Simulation summary

Boltzmann equation in the hybrid HSE06 run on CsCu3O2 [P-3m1], temperature: 300 (remark: relaxed again to a volume 8% larger than its try's) finished: mean width of the phonons, as a share of their frequency, at 300 K by the Boltzmann equation in HSE06 = 10.84 %
r²SCAN run on Zn2SnS4 [I-42m] finished: calculated least direct gap = 2.17 eV
derived from AMSET without the carriers' screening of phonons (r2SCAN's bands fitted to HSE06's, with spin-orbit coupling), and from the phonons' Boltzmann equation (r2SCAN+rVV10) run on ordered Ga0.5Al0.5Sb [R3m] finished: peak figure of merit with holes at 600 K for the lattice scaled from 300 K = 0.137
r²SCAN run on LiGaTeS [Pna21] finished: formation energy = -0.95 eV/atom
HSE06 with spin-orbit coupling where it matters, over all directions run on stannite-type Cu2CdSiTe4 finished: mean electron effective mass = 0.25 m_e
HSE06, with r2SCAN's spin-orbit correction run on ScIn3S6 [R3] finished: calculated band gap in the photodiode = 2.30 eV
HSE06 run on YScO2(O2) [P21/m] finished: net magnetic moment = 0.00 μB/atom
HSE06 run on La4Ga6O15 [Ima2] finished: calculated band gap = 4.73 eV